Computed values

## Pt substituting for one Ti atom 4.6 Å beneath the Si/Ti-terminated (131) surface of C54 TiSi$_2$, crystal axes a, b, c in order of increasing length
r²SCAN+rVV10 on rescaled rev-vdW-DF2 geometries results
remark: the same calculation in rev-vdW-DF2 missed its lab check on pure metals
E$_f$(Pt_Ti) with respect to solid Pt and Ti: 0.96 eV

## Si-terminated hexagonal MoSi$_2$(10-11) with Ag in place of one Si atom in the top plane
BEEF-vdW on rescaled rev-vdW-DF2 geometries results
remark: the same calculation in rev-vdW-DF2 missed its lab check on pure metals
E$_f$(Ag_Si) with respect to solid Ag and Si: 0.91 eV
E$_{segr}$ from a like site at 4.5 Å depth to this site (negative if exothermic): -1.83 eV

## Nb in place of one N atom 4.3 Å below the TiN(100) surface, Nb relaxes off the site
RPBE on rescaled rev-vdW-DF2 geometries results
remark: the same calculation in rev-vdW-DF2 missed its lab check on pure metals
ΔE$_{sub}$ for Nb replacing N, bulk Nb and gas-phase NH$_3$ − 3/2 H$_2$ references: 9.84 eV

## Zr in place of one Si atom 0.5 Å below the Si-terminated tetragonal WSi2(112) surface, Zr relaxes off the site
BEEF-vdW on rescaled rev-vdW-DF2 geometries results
remark: the same calculation in rev-vdW-DF2 missed its lab check on pure metals
E$_f$(Zr_Si) with respect to solid Zr and Si: -0.28 eV
E$_{segr}$ from a like site at 4.4 Å depth to this site (negative if exothermic): -1.74 eV

## substitutional Ge at the Ti site 5.1 Å below the Si/Ti-terminated TiSi(210) surface, axis convention b < c < a
RPBE on rescaled rev-vdW-DF2 geometries results
remark: the same calculation in rev-vdW-DF2 missed its lab check on pure metals
E$_f$(Ge_Ti) with respect to solid Ge and Ti: 3.99 eV

## substitutional S at the Si site 3.3 Å below the Ni/Si-terminated NiSi(010) surface, shortest axis b, longest axis c
r²SCAN+rVV10 on rescaled rev-vdW-DF2 geometries results
remark: the same calculation in rev-vdW-DF2 missed its lab check on pure metals
E$_f$(S_Si) referenced to H$_2$S(g) − H$_2$(g) and solid Si: 1.04 eV
E$_{segr}$ from a like site at 5.0 Å depth to this site (negative if exothermic): 0.04 eV

## Mo(321) (stepped surface) with Nb on one top-plane Mo site
RPBE on rescaled rev-vdW-DF2 geometries results
remark: the same calculation in rev-vdW-DF2 missed its lab check on pure metals
E$_f$(Nb_Mo) with respect to solid Nb and Mo: -0.41 eV
E$_{segr}$ from a like site at 4.0 Å depth to this site (negative if exothermic): -0.04 eV